Simulation summary

We ran r2SCAN on Sc<sub>3</sub>CoZn in Fmmm and found that its mean Bader basin volume (Sc) is 13.0 Å³, its mean Bader basin volume (Co) is 26.1 Å³ and its mean Bader basin volume (Zn) is 27.4 Å³. We ran r2SCAN on ZrRhIr<sub>2</sub> in P4/mmm and found that its formation energy is -0.8 eV/atom. When Zr<sub>3</sub>NbIn<sub>2</sub> in Cmmm is calculated with r2SCAN, the unscreened plasma energy of free electrons is 2.09 eV, the least unscreened plasma energy over polarisations is 2.00 eV, the lowest plasmon is 14.71 eV, the sunlight absorbed by an opaque piece is 44 %, the daylight through a 10 nm film is 18 % and the width of hyperbolic range is 0.00 eV. When KPH<sub>2</sub>Cl<sub>8</sub> in P-1 is calculated with r2SCAN+rVV10 shifted to the HSE06 gap, the refractive index at long wavelengths is 1.76, the electronic permittivity is 3.10, the refractive index at 589 nm is 1.79, the birefringence at long wavelengths is 0.064, the birefringence at 589 nm is 0.066 and the Abbe number is 31. When IBr<sub>3</sub>Cl in P1 is calculated with r2SCAN+rVV10, the energy above hull is 63 meV/atom, the cohesive energy is 1.50 eV/atom, the density is 3.90 g/cm³ and the formation energy with spin-orbit coupling is -0.059 eV/atom. We ran r2SCAN+rVV10 on C<sub>5</sub>H<sub>5</sub>F<sub>3</sub>N<sub>2</sub>O<sub>3</sub> in P2<sub>1</sub>/c and found that its electron effective mass is 4.90 m_e. We ran r2SCAN+U on LiCuCoF<sub>6</sub> in P4<sub>2</sub>nm and found that its mean Bader basin volume (Li) is 3.0 Å³, its mean Bader basin volume (Cu) is 8.7 Å³, its mean Bader basin volume (Co) is 7.3 Å³ and its mean Bader basin volume (F) is 12.8 Å³. We ran r2SCAN+U on Na<sub>3</sub>TiP<sub>3</sub>O<sub>9</sub>N in P1 and found that its electrons per atom (filled shells, N 2p) is 4.4 and its band centre from the valence band top (filled shells, N 2p) is -6.59 eV. We ran r2SCAN+U on Na<sub>2</sub>RaFeV<sub>2</sub>O<sub>8</sub> in C2/m and found that its magnetisation is 0.24 T. We ran r2SCAN on Rh<sub>4</sub>Cu<sub>3</sub>Ge in I4/mmm and found that its nearest neighbours (Rh–Cu) is 2.54 Å and its nearest neighbours (Rh–Ge) is 2.54 Å. We ran r2SCAN on Sc12MoC7 in R-3 and found that its reflectance (450 nm) is 34 %, its reflectance (550 nm) is 42 %, its reflectance (633 nm) is 42 % and its reflectance (650 nm) is 44 %. When Cs<sub>2</sub>SrBr<sub>2</sub>Cl<sub>2</sub> in I4/mmm is calculated with r2SCAN+rVV10, the calculated least direct gap is 5.15 eV. We ran r2SCAN on V<sub>6</sub>MoFe in Cmmm and found that its states at the Fermi level per eV per atom of its element (V 3d) is 1.04, its states at the Fermi level per eV per atom of its element (Mo 4d) is 0.46 and its states at the Fermi level per eV per atom of its element (Fe 3d) is 0.60. When K<sub>2</sub>Li<sub>2</sub>PuO<sub>4</sub> in C2/m is calculated with r2SCAN shifted to the HSE06 gap, the refractive index at 589 nm (at 9° from c) is 1.74, the refractive index at 589 nm (nearly perpendicular to the bc plane) is 1.84 and the refractive index at 589 nm (at 3° from b) is 1.86. When HgZn(AsO<sub>4</sub>)(OH) in Pnma is calculated with r2SCAN, the electron mass (along c) is 0.30 m_e, the electron mass (along a) is 0.45 m_e and the electron mass (along b) is 0.48 m_e. We ran r2SCAN on Ti<sub>3</sub>Rh<sub>2</sub>Pd in P4/mmm and found that its shear modulus is 61.8 GPa, its Young's modulus is 166 GPa, its Poisson ratio is 0.35, its density is 8.37 g/cm³, its hydrostatic bulk modulus is 180 GPa and its universal anisotropy index is 0.25.